Relaxed structures from a DFT study of these cases:
- an O vacancy with added 2 H near the interface of Al2O3 on As-terminated GaAs(001)
- an O vacancy near the interface of Al2O3 on As-terminated GaAs(001)

They can include metastable forms and reference structures, such as a clean host or a free molecule. Learned potentials proposed many of the starting structures, and made any amorphous part.

A periodic cell (Al56As56Ga48H6O77), relaxed in r2SCAN:
243
Lattice="11.3358 0 0 0 11.3358 0 -0.0883 -0.3394 31.3893" pbc="T T T"
As 9.623 3.482 0.042
As 1.113 6.547 0.249
As 3.637 3.546 0.255
As 7.531 7.313 0.309
As 0.873 0.412 0.367
H 0.047 5.489 0.482
As 10.314 10.041 0.547
As 4.843 10.157 0.737
As 6.552 0.595 0.917
Ga 8.565 5.288 1.393
Ga 11.157 2.521 1.614
Ga 5.37 2.685 1.75
Ga 2.694 5.283 1.679
Ga 0.022 8.083 1.796
Ga 5.887 8.184 1.872
Ga 2.743 11.028 1.882
Ga 8.563 10.95 2.075
As 7.062 3.98 3.001
As 4.222 6.749 3.043
As 1.305 3.862 3.144
As 9.831 6.688 3.113
As 1.426 9.492 3.244
As 4.111 1.176 3.28
As 9.925 1.172 3.29
As 7.132 9.546 3.447
Ga 5.636 5.336 4.491
Ga 8.399 2.581 4.574
Ga 11.26 5.304 4.553
Ga 2.853 8.081 4.612
Ga -0.012 10.98 4.627
Ga 2.698 2.556 4.677
Ga 8.537 8.051 4.711
Ga 5.592 11.047 4.658
As 7.036 1.128 6.024
As 9.841 3.935 6.027
As 4.212 3.961 5.994
As 1.38 6.693 5.998
As 7.014 6.691 6.039
As 4.197 9.572 6.032
As 1.358 1.066 6.072
As 9.923 9.556 6.052
Ga 5.605 2.533 7.428
Ga 11.251 2.487 7.443
Ga 0.002 8.134 7.438
Ga 5.627 8.163 7.436
Ga 8.463 10.999 7.422
Ga 2.795 5.328 7.453
Ga 8.437 5.313 7.473
Ga 2.788 10.986 7.472
As 9.882 6.745 8.847
As 7.047 9.58 8.846
As 4.215 1.096 8.852
As 9.857 1.069 8.873
As 1.361 3.896 8.851
As 7.018 3.906 8.883
As 4.202 6.765 8.866
As 1.377 9.551 8.876
Ga 2.785 2.494 10.28
Ga 8.438 2.488 10.289
Ga 11.277 5.313 10.268
Ga 5.623 5.359 10.281
Ga 2.789 8.16 10.308
Ga 8.461 8.152 10.266
Ga 5.643 11.021 10.262
Ga 11.271 10.954 10.276
As 1.361 1.044 11.658
As 7.061 1.066 11.723
As 9.817 3.948 11.695
As 4.202 3.954 11.683
As 1.364 6.706 11.698
As 7.067 6.738 11.716
As 4.22 9.613 11.673
As 9.839 9.55 11.716
Ga 11.222 2.455 13
Ga 5.673 2.577 13.065
Ga 11.226 8.067 13.093
Ga 5.662 8.217 13.059
Ga 2.804 11.013 13.109
Ga 2.783 5.325 13.158
Ga 8.431 5.328 13.234
Ga 8.454 10.969 13.183
As 4.231 1.219 14.431
As 1.312 3.792 14.428
As 1.339 9.495 14.412
As 9.909 1.083 14.513
As 4.293 6.809 14.497
As 7.01 9.539 14.603
As 7.015 3.881 14.668
As 9.877 6.722 14.681
Ga 5.624 11.155 15.843
Ga 2.78 2.529 15.946
Ga 2.788 8.176 15.861
Ga 0.072 10.977 15.862
Ga 11.205 5.036 15.95
Ga 5.512 5.316 16.043
Ga 8.487 2.397 16.065
Ga 8.516 8.24 16.133
As 1.905 6.086 17.01
As 3.608 10.264 17.012
As 9.582 10.14 17.16
As 1.793 0.663 17.321
As 3.683 4.356 17.423
As 6.985 0.998 17.525
As 10.138 3.461 17.534
As 7.087 6.684 17.519
H 5.902 2.095 17.708
H 1.489 6.387 18.431
Al 8.739 5.13 18.497
Al 4.049 10.303 19.333
H 4.435 8.664 19.375
Al 9.992 9.768 19.43
O 9.673 5.945 19.779
O 10.898 8.243 19.945
O 5.215 0.186 20.05
O 7.539 4.672 20.03
Al 6.874 6.411 19.951
O 8.321 10.048 20.085
O 2.474 10.334 20.148
Al 7.22 0.097 20.246
O 2.684 1.928 20.267
O 2.33 7.515 20.285
Al 1.404 0.552 20.439
O 5.371 3.165 20.429
Al 1.187 9.013 20.406
O -0.007 10.617 20.418
O 8.18 1.657 20.459
O 5.181 6.238 20.521
Al 4.388 1.703 20.595
O 0.227 1.987 20.601
O 0.503 4.671 20.593
Al 4.145 7.714 20.74
Al 7.143 3.119 20.754
O 2.895 4.623 20.827
Al 1.583 3.251 20.938
Al 1.719 5.938 20.855
O 7.832 7.552 20.89
Al 10.159 4.795 21.025
Al 9.654 7.389 20.996
Al 9.924 1.661 21.198
Al 4.597 4.663 21.169
H 5.379 8.819 21.301
Al 7.831 9.183 21.802
O 9.57 3.326 21.898
O 9.598 8.928 22.108
O 7.195 10.927 22.072
O 9.918 6.056 22.245
O 1.039 9.043 22.177
O 1.719 0.596 22.3
O 10.096 0.442 22.441
O 4.373 1.6 22.36
Al 10.914 10.156 22.372
O 6.966 2.898 22.542
O 3.749 7.601 22.482
O 1.364 6.363 22.553
O 1.466 3.442 22.882
O 4.857 4.474 22.872
Al 2.1 7.944 23.04
Al 3.348 0.32 23.062
Al 5.022 8.77 23.075
O 3.993 10.128 23.133
O 6.803 8.563 23.222
Al 5.421 2.552 23.442
Al 8.521 3.072 23.352
Al 1.324 1.8 23.581
Al 7.501 0.198 23.72
Al 1.354 5.054 23.742
Al 9.607 5.927 23.965
O 8.604 1.566 24.177
O 11.191 10.38 24.167
O 8.529 4.5 24.328
O 5.989 0.878 24.356
O 2.719 1.146 24.506
O 8.822 7.39 24.458
Al 10.018 0.441 24.55
O -0.07 1.84 24.602
Al 4.644 5.038 24.599
O 2.805 5.569 24.622
O 8.663 10.441 24.564
O 11.151 5.341 24.702
O 2.064 8.539 24.704
Al 6.777 7.653 24.801
O 5 8.188 24.828
O 4.981 3.288 24.954
O 6.332 5.906 24.996
Al 9.132 8.904 25.323
Al 0.782 9.598 25.403
Al 3.616 8.899 25.677
Al 7.531 4.861 25.817
Al 5.561 0.297 25.989
O 4.164 10.545 25.998
Al 2.803 0.575 26.209
O 7.592 8.511 26.247
O 10.733 8.781 26.275
Al -0.021 2.015 26.388
Al 2.788 5.997 26.408
O 10.263 0.569 26.502
O 4.221 5.027 26.5
Al 10.857 5.131 26.541
O 1.703 10.558 26.459
O 9 5.614 26.58
Al 4.765 3.357 26.725
O 4.45 1.49 26.831
O 1.71 1.985 26.805
O 6.945 0 26.919
O 6.598 3.806 26.949
O 3.229 7.674 26.925
O 10.602 3.476 27.001
O 1.191 5.587 26.981
Al 7.716 8.415 27.974
Al 11.123 8.698 28.084
Al 10.327 0.332 28.266
O 3.787 3.156 28.419
Al 8.84 5.679 28.36
O 7.426 6.749 28.475
Al 6.938 0.132 28.634
Al 1.722 2.389 28.564
O 10.568 5.559 28.603
O 1.067 7.639 28.64
O 9.412 8.603 28.605
Al 4.446 1.398 28.739
O 11.216 1.774 28.737
Al 6.841 3.572 28.727
Al 2.982 7.73 28.719
O 0.157 10.343 28.697
O 8.507 4.047 28.878
Al 1.069 5.758 28.903
O 5.143 -0.228 29.016
O 2.654 0.905 29.038
O 6.252 1.931 28.968
O 8.796 0.028 29.097
Al 10.539 3.537 29.057
O 2.938 5.912 29.05
O 1.058 3.917 29.163
O 7.117 9.539 29.22
O 4.852 7.805 29.277
O 5.69 4.865 29.382
O 2.943 9.443 29.353
Al 1.743 10.757 29.519
Al 3.933 4.501 29.616
Al 6.116 6.582 29.727
Al 4.75 9.556 29.737
Al 8.813 9.74 29.936
H 6.845 0.423 30.852

A periodic cell (Al56As56Ga48H6O77), relaxed in r2SCAN:
243
Lattice="11.3358 0 0 0 11.3358 0 -0.0883 -0.3394 31.3893" pbc="T T T"
As 9.623 3.482 0.041
As 1.115 6.547 0.248
As 3.637 3.546 0.253
As 7.532 7.313 0.306
As 0.873 0.412 0.365
H 0.048 5.489 0.479
As 10.314 10.041 0.545
As 4.844 10.157 0.735
As 6.553 0.595 0.914
Ga 8.565 5.288 1.391
Ga 11.158 2.521 1.612
Ga 5.371 2.684 1.747
Ga 2.695 5.282 1.677
Ga 0.023 8.083 1.794
Ga 5.888 8.184 1.87
Ga 2.744 11.027 1.88
Ga 8.564 10.95 2.074
As 7.063 3.979 2.999
As 4.223 6.748 3.042
As 1.306 3.861 3.142
As 9.832 6.688 3.111
As 1.427 9.492 3.242
As 4.112 1.175 3.278
As 9.926 1.171 3.288
As 7.133 9.545 3.446
Ga 5.637 5.336 4.489
Ga 8.4 2.58 4.572
Ga 11.261 5.304 4.551
Ga 2.854 8.08 4.61
Ga -0.011 10.979 4.625
Ga 2.7 2.555 4.674
Ga 8.538 8.051 4.709
Ga 5.593 11.046 4.656
As 7.038 1.127 6.022
As 9.842 3.935 6.025
As 4.213 3.96 5.992
As 1.382 6.692 5.996
As 7.015 6.69 6.037
As 4.199 9.571 6.03
As 9.925 9.555 6.05
As 1.359 1.065 6.07
Ga 5.606 2.533 7.426
Ga 11.253 2.486 7.441
Ga 0.003 8.133 7.436
Ga 5.628 8.162 7.434
Ga 8.464 10.998 7.42
Ga 2.796 5.328 7.451
Ga 8.438 5.312 7.471
Ga 2.789 10.985 7.47
As 1.362 3.896 8.849
As 9.883 6.745 8.845
As 7.048 9.579 8.844
As 4.216 1.095 8.85
As 9.858 1.069 8.871
As 7.019 3.906 8.882
As 4.204 6.765 8.864
As 1.378 9.551 8.874
Ga 2.786 2.494 10.278
Ga 8.439 2.487 10.287
Ga 11.278 5.312 10.265
Ga 5.624 5.359 10.28
Ga 2.79 8.159 10.306
Ga 8.462 8.151 10.264
Ga 5.644 11.021 10.261
Ga 11.272 10.953 10.274
As 1.361 1.044 11.656
As 7.062 1.065 11.721
As 9.818 3.947 11.693
As 4.204 3.954 11.681
As 1.365 6.706 11.696
As 7.068 6.738 11.714
As 9.84 9.55 11.714
As 4.221 9.612 11.671
Ga 11.223 2.454 12.998
Ga 5.674 2.577 13.063
Ga 11.227 8.066 13.091
Ga 5.662 8.216 13.057
Ga 2.805 11.013 13.107
Ga 2.784 5.324 13.156
Ga 8.431 5.327 13.232
Ga 8.455 10.969 13.181
As 4.231 1.219 14.429
As 1.313 3.792 14.426
As 1.34 9.495 14.411
As 9.909 1.083 14.511
As 4.294 6.809 14.496
As 7.01 9.538 14.601
As 7.016 3.881 14.666
As 9.877 6.722 14.679
Ga 5.625 11.155 15.84
Ga 2.78 2.528 15.944
Ga 11.206 5.036 15.949
Ga 2.788 8.176 15.86
Ga 0.072 10.977 15.86
Ga 5.513 5.316 16.041
Ga 8.488 2.397 16.064
Ga 8.516 8.239 16.131
As 1.906 6.085 17.008
As 3.608 10.266 17.01
As 9.581 10.14 17.158
As 1.792 0.664 17.32
As 3.684 4.355 17.422
As 6.985 0.998 17.523
As 10.139 3.461 17.532
As 7.086 6.684 17.517
H 5.902 2.095 17.705
H 1.489 6.385 18.43
Al 8.738 5.13 18.494
Al 4.047 10.304 19.331
H 4.431 8.665 19.374
Al 9.99 9.769 19.428
O 9.672 5.946 19.777
Al 6.873 6.411 19.949
O 10.896 8.244 19.943
O 5.213 0.187 20.048
O 7.538 4.672 20.028
O 8.319 10.048 20.083
O 2.472 10.335 20.145
Al 7.219 0.098 20.244
O 2.683 1.929 20.265
O 2.329 7.516 20.283
Al 1.402 0.553 20.437
O 5.37 3.166 20.427
Al 1.185 9.014 20.403
O -0.009 10.618 20.416
O 8.179 1.658 20.457
O 5.18 6.239 20.519
Al 4.386 1.704 20.593
O 0.226 1.987 20.599
O 0.502 4.672 20.591
Al 4.144 7.714 20.738
Al 7.142 3.12 20.753
O 2.894 4.623 20.826
Al 1.581 3.251 20.936
Al 1.717 5.939 20.852
O 7.83 7.553 20.888
Al 10.157 4.795 21.023
Al 9.652 7.39 20.994
Al 9.923 1.662 21.196
Al 4.596 4.664 21.167
H 5.379 8.819 21.299
Al 7.829 9.184 21.8
O 9.569 3.327 21.896
O 9.597 8.928 22.106
O 7.194 10.928 22.07
O 9.916 6.056 22.243
O 1.037 9.043 22.175
O 1.718 0.597 22.298
O 10.095 0.442 22.439
O 4.371 1.601 22.359
Al 10.912 10.156 22.37
O 6.965 2.899 22.54
O 3.747 7.602 22.48
O 1.362 6.363 22.551
O 1.465 3.443 22.88
O 4.856 4.475 22.87
Al 2.098 7.944 23.038
Al 3.347 0.321 23.06
Al 5.021 8.77 23.073
O 3.993 10.129 23.129
O 6.801 8.563 23.22
Al 5.419 2.553 23.44
Al 8.52 3.073 23.35
Al 1.322 1.8 23.578
Al 7.499 0.199 23.718
Al 1.352 5.055 23.74
Al 9.606 5.928 23.963
O 8.603 1.567 24.175
O 11.19 10.381 24.165
O 8.527 4.501 24.326
O 5.988 0.879 24.355
Al 10.017 0.441 24.548
O 2.717 1.146 24.504
O 8.822 7.391 24.456
O 11.264 1.84 24.599
Al 4.643 5.039 24.598
O 2.803 5.569 24.62
O 8.662 10.442 24.563
O 11.15 5.342 24.7
O 2.063 8.54 24.702
Al 6.776 7.654 24.8
O 4.998 8.189 24.827
O 4.979 3.289 24.952
O 6.33 5.907 24.995
Al 9.131 8.904 25.322
Al 0.781 9.598 25.401
Al 3.614 8.9 25.676
Al 7.53 4.862 25.816
Al 5.56 0.298 25.987
O 4.163 10.546 25.995
Al 2.802 0.575 26.208
O 7.59 8.512 26.245
O 10.732 8.782 26.273
Al -0.022 2.015 26.386
Al 2.786 5.997 26.406
O 10.263 0.569 26.5
O 4.22 5.028 26.499
Al 10.856 5.131 26.539
O 1.703 10.557 26.457
O 9 5.615 26.579
Al 4.763 3.358 26.724
O 4.448 1.49 26.829
O 1.708 1.984 26.803
O 6.944 0.001 26.917
O 6.597 3.807 26.947
O 3.227 7.675 26.923
O 10.6 3.476 26.999
O 1.189 5.588 26.979
Al 7.715 8.416 27.972
Al 11.121 8.699 28.083
Al 10.326 0.332 28.265
O 3.787 3.156 28.417
Al 8.839 5.679 28.36
O 7.425 6.749 28.473
Al 6.937 0.132 28.632
Al 1.719 2.389 28.562
O 10.566 5.559 28.603
O 1.065 7.639 28.639
O 9.411 8.603 28.603
Al 4.444 1.399 28.737
O 11.215 1.774 28.736
Al 6.84 3.572 28.726
Al 2.981 7.73 28.717
O 0.156 10.344 28.694
O 8.505 4.047 28.876
Al 1.068 5.758 28.901
O 5.141 -0.227 29.013
O 2.652 0.905 29.036
O 6.251 1.931 28.966
O 2.937 5.912 29.048
O 8.795 0.028 29.095
Al 10.538 3.538 29.057
O 1.057 3.917 29.162
O 7.116 9.539 29.218
O 4.851 7.805 29.275
O 5.688 4.865 29.38
O 2.943 9.444 29.351
Al 1.742 10.757 29.517
Al 3.931 4.502 29.614
Al 6.115 6.582 29.725
Al 4.75 9.556 29.735
Al 8.812 9.74 29.935
H 6.847 0.421 30.849

A periodic cell (Al56As56Ga48H6O77), relaxed in r2SCAN:
243
Lattice="11.3358 0 0 0 11.3358 0 -0.0883 -0.3394 31.3893" pbc="T T T"
As 9.629 3.478 0.052
As 3.634 3.536 0.274
As 1.121 6.542 0.265
As 7.539 7.319 0.312
As 0.871 0.41 0.377
H 0.054 5.487 0.51
As 10.325 10.033 0.561
As 4.854 10.165 0.738
As 6.563 0.6 0.917
Ga 8.579 5.296 1.402
Ga 11.163 2.536 1.632
Ga 2.705 5.289 1.691
Ga 5.38 2.69 1.756
Ga 0.037 8.084 1.811
Ga 5.896 8.195 1.879
Ga 2.753 11.035 1.888
Ga 8.574 10.958 2.08
As 7.069 3.993 3.004
As 4.232 6.762 3.049
As 9.838 6.7 3.122
As 1.315 3.875 3.155
As 4.12 1.185 3.284
As 9.932 1.181 3.296
As 1.436 9.504 3.252
As 7.14 9.559 3.452
Ga 5.645 5.353 4.497
Ga 8.407 2.597 4.577
Ga 11.269 5.32 4.562
Ga 2.864 8.096 4.619
Ga -0.003 10.994 4.635
Ga 2.709 2.569 4.683
Ga 8.546 8.067 4.717
Ga 5.6 11.062 4.662
As 7.041 1.149 6.026
As 4.217 3.982 5.997
As 9.846 3.956 6.029
As 1.386 6.714 6.001
As 7.019 6.713 6.044
As 4.204 9.593 6.034
As 1.364 1.086 6.077
As 9.928 9.577 6.056
Ga 11.257 2.513 7.446
Ga 5.612 2.558 7.43
Ga 0.009 8.157 7.442
Ga 5.633 8.19 7.44
Ga 8.468 11.025 7.425
Ga 8.444 5.337 7.474
Ga 2.801 5.353 7.456
Ga 2.796 11.01 7.475
As 9.883 6.774 8.847
As 7.048 9.613 8.849
As 4.219 1.125 8.852
As 9.86 1.101 8.873
As 1.361 3.927 8.853
As 7.023 3.935 8.882
As 4.204 6.797 8.864
As 1.382 9.58 8.874
Ga 2.788 2.526 10.278
Ga 8.441 2.521 10.293
Ga 11.276 5.346 10.27
Ga 5.63 5.395 10.273
Ga 2.793 8.194 10.309
Ga 8.464 8.187 10.264
Ga 11.276 10.988 10.269
Ga 5.647 11.059 10.27
As 1.363 1.077 11.652
As 7.061 1.109 11.731
As 4.207 3.995 11.668
As 9.813 3.986 11.698
As 1.36 6.75 11.694
As 7.064 6.78 11.711
As 9.838 9.596 11.705
As 4.221 9.65 11.676
Ga 11.222 2.487 12.992
Ga 5.673 2.635 13.066
Ga 2.788 5.365 13.137
Ga 11.221 8.121 13.085
Ga 5.666 8.26 13.063
Ga 2.807 11.055 13.112
Ga 8.423 5.376 13.232
Ga 8.46 11.009 13.186
As 4.237 1.267 14.426
As 1.325 3.834 14.391
As 1.33 9.545 14.414
As 9.901 1.131 14.512
As 4.279 6.859 14.49
As 7.015 9.579 14.61
As 7.005 3.945 14.68
As 9.869 6.781 14.663
Ga 5.65 -0.115 15.841
Ga 2.771 2.575 15.926
Ga 11.201 5.084 15.883
Ga 2.776 8.222 15.861
Ga 0.061 11.028 15.864
Ga 5.47 5.368 16.047
Ga 8.495 2.468 16.069
Ga 8.52 8.28 16.151
As 1.883 6.127 16.982
As 3.623 10.321 16.985
As 9.568 10.197 17.172
As 1.794 0.716 17.307
As 3.654 4.397 17.419
As 6.991 1.06 17.54
As 10.131 3.594 17.465
As 7.062 6.722 17.573
H 5.889 2.143 17.706
H 1.413 6.397 18.391
Al 8.739 5.194 18.608
H 4.13 8.701 19.343
Al 3.99 10.374 19.315
Al 9.981 9.804 19.441
O 9.8 6.052 19.723
Al 6.566 7.2 19.907
O 10.89 8.306 19.938
O 5.204 0.19 20.075
O 8.316 10.005 20.119
O 2.415 10.354 20.115
O 8.186 4.308 20.161
Al 7.218 0.04 20.318
O 2.696 1.932 20.279
O 2.21 7.455 20.264
O 5.468 3.198 20.424
O 5.102 6.221 20.398
Al 1.154 9.026 20.389
Al 1.397 0.555 20.461
O -0.043 10.65 20.465
O 8.227 1.526 20.557
Al 4.415 1.752 20.584
O 0.227 1.949 20.625
O 0.385 4.595 20.644
Al 4 7.64 20.59
H 5.716 8.521 20.647
Al 7.243 3.02 20.807
O 2.853 4.616 20.82
Al 1.589 5.87 20.821
Al 9.92 4.704 20.948
O 7.907 7.555 20.942
Al 1.538 3.233 20.961
Al 9.701 7.357 20.98
Al 4.591 4.672 21.136
Al 9.956 1.609 21.295
Al 7.89 9.152 21.871
O 9.676 3.219 22.067
O 7.206 10.864 22.132
O 9.85 5.99 22.215
O 9.645 8.889 22.169
O 1.069 9.044 22.162
O 1.745 0.589 22.313
O 4.389 1.665 22.353
O 3.8 7.74 22.35
Al 10.941 10.125 22.403
O 10.118 0.392 22.541
O 1.37 6.342 22.535
O 7.01 2.861 22.59
O 4.875 4.521 22.849
O 1.489 3.415 22.911
Al 3.392 0.357 23.034
Al 2.115 7.908 22.978
O 4.15 10.219 22.959
O 6.722 8.493 23.194
Al 4.977 8.783 23.224
Al 8.564 3.022 23.429
Al 5.457 2.556 23.452
Al 1.341 1.778 23.604
Al 1.334 5.036 23.727
Al 7.525 0.181 23.76
Al 9.574 5.891 23.928
O 11.231 10.331 24.203
O 8.624 1.521 24.267
O 6.016 0.898 24.365
O 8.509 4.475 24.373
O 2.745 1.101 24.513
O 8.782 7.351 24.462
Al 10.048 0.39 24.564
O -0.04 1.793 24.636
Al 4.627 5.031 24.588
O 2.792 5.569 24.603
O 2.09 8.466 24.646
O 8.673 10.383 24.579
O 11.131 5.332 24.685
Al 6.75 7.63 24.824
O 4.959 3.289 24.945
O 4.933 8.194 24.9
O 6.306 5.898 25.028
Al 9.134 8.85 25.339
Al 0.803 9.488 25.392
Al 7.52 4.858 25.843
Al 3.513 8.961 25.782
Al 5.622 0.33 26.003
O 4.263 10.557 25.956
Al 2.863 0.511 26.2
O 7.582 8.486 26.263
O 10.749 8.716 26.285
Al -0.011 1.964 26.416
Al 2.765 5.997 26.39
O 1.916 10.318 26.407
O 10.307 0.496 26.525
O 4.186 5.012 26.5
Al 10.848 5.1 26.515
O 9.005 5.595 26.611
Al 4.749 3.353 26.725
O 4.471 1.485 26.841
O 1.719 1.846 26.834
O 7.002 0.029 26.933
O 10.628 3.446 26.996
O 6.577 3.794 26.961
O 1.172 5.577 26.978
O 3.192 7.656 26.959
Al 7.721 8.383 27.989
Al 11.132 8.665 28.104
Al 10.34 0.293 28.294
O 3.774 3.129 28.427
Al 8.848 5.642 28.389
O 7.434 6.718 28.495
Al 6.956 0.113 28.65
Al 1.743 2.343 28.58
O 9.419 8.585 28.616
Al 4.459 1.375 28.75
O 11.219 1.748 28.745
Al 6.832 3.549 28.737
O 10.57 5.507 28.652
O 1.061 7.604 28.675
O 0.205 10.318 28.674
Al 2.978 7.694 28.754
O 8.499 4.008 28.882
Al 1.068 5.723 28.909
O 5.154 -0.26 28.994
O 6.251 1.909 28.994
O 8.811 -0.007 29.127
O 2.678 0.869 29.079
Al 10.557 3.516 29.071
O 2.932 5.883 29.077
O 1.079 3.879 29.159
O 7.117 9.513 29.226
O 4.856 7.775 29.289
O 5.682 4.84 29.396
O 2.955 9.411 29.378
Al 3.924 4.473 29.63
Al 1.761 10.726 29.562
Al 6.117 6.553 29.742
Al 4.77 9.53 29.74
Al 8.807 9.701 29.965
H 6.851 0.425 30.85

A periodic cell (Al56As56Ga48H6O77), relaxed in r2SCAN:
243
Lattice="11.3358 0 0 0 11.3358 0 -0.0883 -0.3394 31.3893" pbc="T T T"
As 9.633 3.466 0.044
As 3.644 3.53 0.261
As 1.135 6.537 0.264
As 7.542 7.306 0.307
As 0.883 0.406 0.372
H 0.068 5.482 0.505
As 10.339 10.025 0.563
As 4.858 10.157 0.736
As 6.569 0.591 0.915
Ga 8.586 5.287 1.395
Ga 11.171 2.529 1.625
Ga 5.387 2.685 1.749
Ga 2.716 5.28 1.685
Ga 0.048 8.078 1.811
Ga 5.904 8.187 1.876
Ga 2.76 11.03 1.886
Ga 8.583 10.95 2.077
As 7.075 3.987 2.999
As 4.239 6.755 3.045
As 1.322 3.868 3.149
As 9.845 6.693 3.117
As 4.127 1.182 3.279
As 9.939 1.177 3.292
As 1.444 9.499 3.251
As 7.146 9.553 3.448
Ga 5.652 5.348 4.493
Ga 8.413 2.592 4.573
Ga 11.276 5.314 4.556
Ga 2.872 8.091 4.616
Ga 0.003 10.99 4.632
Ga 2.715 2.564 4.679
Ga 8.553 8.062 4.713
Ga 5.607 11.058 4.658
As 7.047 1.146 6.022
As 4.223 3.978 5.992
As 9.851 3.952 6.024
As 1.391 6.71 5.997
As 7.025 6.709 6.04
As 4.21 9.589 6.031
As 1.369 1.083 6.073
As 9.933 9.573 6.052
Ga 11.262 2.51 7.442
Ga 5.616 2.555 7.427
Ga 0.013 8.154 7.438
Ga 5.639 8.187 7.437
Ga 8.473 11.021 7.422
Ga 2.806 5.349 7.453
Ga 8.449 5.334 7.471
Ga 2.8 11.007 7.471
As 4.222 1.124 8.849
As 1.365 3.925 8.849
As 9.887 6.773 8.844
As 7.052 9.611 8.847
As 9.864 1.099 8.869
As 7.026 3.933 8.878
As 4.209 6.795 8.86
As 1.385 9.578 8.87
Ga 2.792 2.525 10.276
Ga 8.445 2.519 10.288
Ga 11.28 5.346 10.267
Ga 5.633 5.393 10.271
Ga 2.797 8.193 10.304
Ga 8.469 8.185 10.263
Ga 11.28 10.986 10.266
Ga 5.65 11.058 10.267
As 1.365 1.075 11.65
As 7.064 1.109 11.726
As 4.209 3.995 11.667
As 9.816 3.985 11.693
As 1.364 6.75 11.69
As 7.066 6.779 11.709
As 4.222 9.65 11.671
As 9.842 9.596 11.704
Ga 11.224 2.487 12.988
Ga 5.676 2.634 13.062
Ga 2.788 5.366 13.136
Ga 11.227 8.121 13.083
Ga 5.667 8.261 13.06
Ga 2.809 11.054 13.11
Ga 8.427 5.375 13.229
Ga 8.461 11.011 13.183
As 4.24 1.266 14.421
As 1.322 3.835 14.389
As 1.333 9.547 14.417
As 9.902 1.134 14.51
As 4.279 6.862 14.486
As 7.015 9.581 14.607
As 7.008 3.945 14.675
As 9.875 6.78 14.658
Ga 5.651 -0.112 15.842
Ga 2.775 2.578 15.919
Ga 11.2 5.082 15.887
Ga 2.777 8.222 15.866
Ga 0.061 11.033 15.865
Ga 5.473 5.371 16.04
Ga 8.494 2.47 16.069
Ga 8.524 8.279 16.139
As 1.888 6.121 16.979
As 3.621 10.331 16.989
As 9.56 10.203 17.161
As 1.793 0.728 17.308
As 3.662 4.392 17.412
As 6.988 1.064 17.543
As 10.12 3.597 17.473
As 7.068 6.728 17.552
H 5.889 2.15 17.711
H 1.421 6.387 18.389
Al 8.721 5.196 18.616
H 4.109 8.745 19.332
Al 3.975 10.42 19.321
Al 9.961 9.822 19.434
O 9.793 6.052 19.721
Al 6.542 7.253 19.867
O 10.864 8.322 19.93
O 5.188 0.234 20.09
O 8.299 10.032 20.112
O 2.402 10.376 20.128
O 8.166 4.321 20.182
O 2.17 7.474 20.242
Al 7.198 0.064 20.317
O 2.683 1.947 20.312
O 5.061 6.285 20.307
Al 1.128 9.045 20.383
Al 1.377 0.572 20.468
O 5.444 3.248 20.476
O 11.275 10.665 20.461
O 8.192 1.553 20.582
Al 4.403 1.796 20.62
O 0.207 1.964 20.638
Al 3.954 7.674 20.55
H 5.731 8.592 20.614
O 0.364 4.605 20.663
O 2.834 4.636 20.803
Al 1.568 5.885 20.816
Al 7.213 3.051 20.855
O 7.892 7.566 20.908
Al 1.526 3.252 20.973
Al 9.9 4.712 20.955
Al 9.684 7.364 20.969
Al 4.573 4.765 21.139
Al 9.933 1.62 21.305
Al 7.871 9.155 21.843
O 9.646 3.227 22.083
O 7.198 10.868 22.137
O 9.831 6.003 22.213
O 9.624 8.896 22.161
O 1.047 9.056 22.158
O 1.717 0.595 22.323
O 3.773 7.8 22.305
O 4.39 1.649 22.391
Al 10.918 10.132 22.406
O 10.089 0.396 22.546
O 1.365 6.358 22.533
O 6.972 2.851 22.645
O 4.858 4.881 22.816
O 1.489 3.424 22.919
Al 3.353 0.336 23.028
Al 2.105 7.927 22.969
O 4.171 10.234 23.01
O 6.728 8.495 23.184
Al 4.981 8.775 23.202
Al 8.552 3.015 23.456
Al 1.34 1.792 23.621
Al 5.524 2.321 23.556
Al 1.337 5.051 23.727
Al 7.569 0.129 23.768
Al 9.571 5.888 23.925
O 11.238 10.344 24.2
O 8.615 1.508 24.288
O 6.048 0.798 24.419
O 8.518 4.471 24.39
O 2.743 1.088 24.519
Al 4.642 5.073 24.549
O 8.782 7.346 24.465
Al 10.06 0.393 24.591
O 2.768 5.583 24.623
O 2.099 8.494 24.639
O 8.701 10.365 24.601
O -0.042 1.801 24.654
O 11.128 5.335 24.68
Al 6.768 7.621 24.813
O 4.964 3.3 24.863
O 4.94 8.168 24.875
O 6.329 5.907 25.069
Al 9.144 8.83 25.357
Al 0.806 9.503 25.394
Al 3.536 8.913 25.763
Al 7.534 4.863 25.858
O 4.245 10.513 26.006
Al 5.626 0.248 26.061
Al 2.852 0.5 26.209
O 7.583 8.481 26.264
O 10.759 8.709 26.284
Al -0.005 1.964 26.442
Al 2.763 5.966 26.401
O 1.87 10.352 26.431
O 10.307 0.494 26.534
O 4.193 4.987 26.475
Al 10.848 5.094 26.503
O 9.022 5.601 26.626
Al 4.763 3.335 26.67
O 4.493 1.471 26.818
O 1.734 1.865 26.827
O 6.58 3.762 26.935
O 7.023 -0.022 26.967
O 10.625 3.448 27.005
O 1.162 5.568 26.989
O 3.193 7.634 26.951
Al 7.722 8.382 27.992
Al 11.139 8.66 28.102
Al 10.345 0.287 28.303
O 3.776 3.113 28.409
Al 8.856 5.641 28.406
O 7.438 6.715 28.495
Al 1.772 2.349 28.573
O 9.424 8.578 28.612
Al 6.969 0.1 28.682
Al 4.469 1.37 28.743
O 11.235 1.744 28.726
Al 6.828 3.541 28.719
O 10.571 5.495 28.695
O 1.066 7.598 28.674
Al 2.98 7.687 28.746
O 0.202 10.309 28.686
O 8.489 4.006 28.878
Al 1.068 5.718 28.916
O 5.159 -0.267 28.994
O 6.258 1.899 28.99
O 8.823 -0.015 29.148
O 2.688 0.859 29.061
Al 10.571 3.515 29.073
O 2.937 5.873 29.057
O 1.093 3.872 29.164
O 7.126 9.503 29.244
O 4.858 7.768 29.283
O 5.682 4.834 29.374
O 2.958 9.403 29.373
Al 3.927 4.462 29.609
Al 1.767 10.721 29.552
Al 6.118 6.544 29.735
Al 4.768 9.522 29.74
Al 8.82 9.684 29.972
H 6.858 0.421 30.847
